Simulation summary

Crystal & Space group & System & Functional & Remark & Result \\
\hline
α-aluminum(III) oxide & - & chlorine–chlorine defect pair (ClO–ClO), charge +1, spin 1/2, about C1 symmetry, nucleus: O with 4 Al at 1.84 to 1.97 Å, 2.63 Å from the atom with the most spin & HSE06 & this charge is never the stable one & isotropic ¹⁷O hyperfine constant A$_{iso}$ -122 MHz; anisotropic part b of the ¹⁷O hyperfine interaction (A∥ = a$_{iso}$ + 2b) -11.5 MHz; ¹⁷O quadrupolar coupling constant C$_{Q}$ 2.05 MHz; η$_{Q}$ 0.47; ∫(ρ↑ − ρ↓) dV over the atom's Voronoi cell 0.095 electrons; s-orbital spin population in the atom's PAW sphere 0.013 electrons \\
hafnium zirconate (HfZrO$_{4}$) & Pc & strontium–lanthanum defect pair (SrHf–LaZr), polar orthorhombic phase, Hf and Zr in alternate (001) planes, charge 0, spin 1/2, about C1 symmetry, nucleus: O with 2 Zr at 2.14 to 2.20 Å, 1 Hf at 2.23 Å and 1 O at 2.26 Å, with the most spin & PBEsol on HSE06 geometries & the defect's images may have set the spin's place & isotropic ¹⁷O hyperfine constant A$_{iso}$ -33.4 MHz; anisotropic part b of the ¹⁷O hyperfine interaction (A∥ = a$_{iso}$ + 2b) -68.1 MHz; ¹⁷O quadrupolar coupling constant C$_{Q}$ -5.65 MHz; ∫(ρ↑ − ρ↓) dV over the atom's Voronoi cell 0.440 electrons \\
tetragonal SrTiO3 & I4/mcm & Cr on Ti's site, charge -1, spin 3/2, about C1 symmetry, nucleus: O with 1 Ti at 1.90 Å, 1 Cr at 1.97 Å and 3 Sr at 2.65 to 2.75 Å, 1.97 Å from the atom with the most spin, mean of 3 alike & HSE06 & some of the distortion may be the host's own; its structure isn't quite that of the measured centre & isotropic ¹⁷O hyperfine constant A$_{iso}$ 2.98 MHz; anisotropic part b of the ¹⁷O hyperfine interaction (A∥ = a$_{iso}$ + 2b) 1.05 MHz; ¹⁷O quadrupolar coupling constant C$_{Q}$ -2.12 MHz; η$_{Q}$ 0.04; ∫(ρ↑ − ρ↓) dV over the atom's Voronoi cell 0.024 electrons; s-orbital spin population in the atom's PAW sphere -0.001 electrons \\
monoclinic hafnium(IV) oxide & - & nitrogen–tantalum defect pair (N$_\text{i}$–Ta$_\text{Hf}$), charge -3, spin 1/2, about C1 symmetry, nucleus: O with 1 Ta at 2.00 Å and 2 Hf at 2.03 Å, 2.0 Å from the atom with the most spin & PBEsol on HSE06 geometries & - & isotropic ¹⁷O hyperfine constant A$_{iso}$ -0.17 MHz; anisotropic part b of the ¹⁷O hyperfine interaction (A∥ = a$_{iso}$ + 2b) -3.52 MHz; ¹⁷O quadrupolar coupling constant C$_{Q}$ 1.94 MHz; ∫(ρ↑ − ρ↓) dV over the atom's Voronoi cell 0.035 electrons \\